Calculations on MgAuInTe3 (P1, #1) with TPSSh yield a calculated band gap of 0.62 eV.
With HSE06+D3(BJ), we obtain for Sn2TiS4Se2 (C2/m, #12) a calculated band gap of 0.67 eV.
Calculations on LaAgSeSO8 (P3m1, #156) with r2SCAN meta-GGA yield a calculated band gap of 3.07 eV.
Calculations on a thin film exposing the (11-20) face of TiMoC (ca. 8 Å thick) with HSE06 hybrid DFT yield a calculated band gap of 0.00 eV.
Calculations on Hf3Zr3P2As2 (Cm, #8) with HSE06 hybrid DFT yield a calculated band gap of 0.00 eV.
Calculations on the (110) surface of RuIr4 (I4/m, #87) (17.1 Å thick) with HSE06 hybrid DFT yield a calculated band gap of 0.00 eV.
With HSE06 hybrid DFT, we obtain for the (110) surface of Y4ScCu5 (P4/mmm) (7.2 Å film) a calculated band gap of 0.00 eV.
Calculations on the (110) surface of MgCuP (F-43m, #216) (4.1 Å thick) with HSE06 hybrid DFT yield a calculated band gap of 1.15 eV.